Computed values

| Crystal | Space group | Theory | Result |
|---|---|---|---|
| Zr3CNS | P-3m1 | r²SCAN | electrons per atom (filled shells, Zr 4d) 2.7; band centre from the Fermi level (filled shells, Zr 4d) -3.62 eV; electrons per atom (filled shells, C 2p) 3.3; band centre from the Fermi level (filled shells, C 2p) -3.45 eV; electrons per atom (filled shells, N 2p) 4.1; band centre from the Fermi level (filled shells, N 2p) -5.16 eV |
| La-Co-Rh compound La6CoRh2 | P2_1/c | r²SCAN | electrons per atom (filled shells, La 5d) 2.2; band centre from the Fermi level (filled shells, La 5d) -1.69 eV; electrons per atom (filled shells, La 4f) 0.2; band centre from the Fermi level (filled shells, La 4f) -1.72 eV; electrons per atom (filled shells, Co 3d) 7.9; band centre from the Fermi level (filled shells, Co 3d) -1.78 eV |
| zirconium germanide (Zr5Ge3) | P6_3/mcm | r²SCAN | electrons per atom (filled shells, Zr 4d) 3.1; band centre from the Fermi level (filled shells, Zr 4d) -1.92 eV; electrons per atom (filled shells, Ge 4s) 1.3; band centre from the Fermi level (filled shells, Ge 4s) -8.98 eV; electrons per atom (filled shells, Ge 4p) 3.1; band centre from the Fermi level (filled shells, Ge 4p) -2.87 eV |
| FK2NbO3 | I4mm | r²SCAN | electrons per atom (filled shells, K 3p) 6.0; band centre from the valence band top (filled shells, K 3p) -11.93 eV; electrons per atom (filled shells, Nb 4d) 2.5; band centre from the valence band top (filled shells, Nb 4d) -3.65 eV; electrons per atom (filled shells, O 2p) 4.9; band centre from the valence band top (filled shells, O 2p) -2.22 eV |
| La4PTe3 | R-3m | r2SCAN+rVV10 | electrons per atom (filled shells, La 5d) 2.1; electrons per atom (filled shells, La 4f) 0.2; band centre from the Fermi level (filled shells, La 4f) -2.15 eV; electrons per atom (filled shells, P 3p) 3.8; band centre from the Fermi level (filled shells, P 3p) -2.63 eV; electrons per atom (filled shells, Te 5s) 1.6 |
| cadmium iridium chloride (CdIrCl6) | C2 | r2SCAN+rVV10 | electrons per atom (filled shells, Cd 4d) 10; band centre from the Fermi level (filled shells, Cd 4d) -7.40 eV; electrons per atom (filled shells, Ir 5d) 7.1; band centre from the Fermi level (filled shells, Ir 5d) -3.01 eV; electrons per atom (filled shells, Cl 3p) 5.4; band centre from the Fermi level (filled shells, Cl 3p) -2.70 eV |
| Mn(SO4)2·2H2O | P-1 | r2SCAN+U+rVV10 | electrons per atom (filled shells, Mn 3d) 4.8; band centre from the valence band top (filled shells, Mn 3d) -4.35 eV; electrons per atom (filled shells, H 1s) 0.4; band centre from the valence band top (filled shells, H 1s) -7.33 eV; electrons per atom (filled shells, S 3p) 1.2; band centre from the valence band top (filled shells, S 3p) -6.00 eV |
| Ag-Au-Sn compound Ag5Au4Sn | P-1 | r²SCAN | electrons per atom (filled shells, Sn 5p) 3.0; band centre from the Fermi level (filled shells, Sn 5p) -3.91 eV |